When the (021) facet of La2RuPtAl2 (space group Pmc21) is calculated with r²SCAN, the surface energy is 1.1 J/m².

When the (116) facet of V3W2Re2Os2Al (space group I4/mmm) is calculated with r²SCAN, the surface energy is 3.5 J/m².

When the (110) facet of CaCu2In (space group Fm-3m) is calculated with r²SCAN, the surface energy is 0.8 J/m².

When the (100) surface of Mg15Hf16ZrN32 (space group P-4m2) is calculated with r²SCAN, the surface energy is 1.4 J/m².

When the (20-21) facet of K5PS (space group P63/mmc) is calculated with r2SCAN+rVV10 (remark: perhaps lowered by a distortion), the surface energy is 0.3 J/m².

When the (011) facet of Ti2RuIr2GeSi (space group I212121) is calculated with r²SCAN, the surface energy is 2.4 J/m².

We ran r²SCAN on the (100) facet of W3TeS5 (space group Pnma) and found that its surface energy is 0.0 J/m².

When the (001) facet of TiFeSb (space group P42/mmc) is calculated with r²SCAN, the surface energy is 1.4 J/m².

When the (40-1) surface of Mg2Zr3N5 (space group C2/m) is calculated with r²SCAN, the surface energy is 1.4 J/m².

When the (0001) facet of K4B9C14N5 (space group R3) is calculated with r²SCAN, the surface energy is 0.3 J/m².

When the (20-21) facet of AlHf3N2 (space group P63/mmc) is calculated with r²SCAN, the surface energy is 1.9 J/m².

When the (10-1) facet of Ca2PaN3 (space group C2/c) is calculated with r²SCAN, the surface energy is 0.9 J/m².

When the (001) facet of CsAl2SbTe2 (space group P-4m2) is calculated with r2SCAN+rVV10 (remark: may be polar), the surface energy is 0.7 J/m².

We ran r²SCAN on the (11-20) facet of V2W (space group P-3m1) and found that its surface energy is 3.0 J/m².

We ran r2SCAN+rVV10 on the (101) facet of TaO(BO3) (space group Imma) and found that its surface energy is 0.6 J/m².

We ran r2SCAN+rVV10 on the (001) facet of Sr5Ir4As4Br2F4 (space group P4/nmm) and found that its surface energy is 0.2 J/m².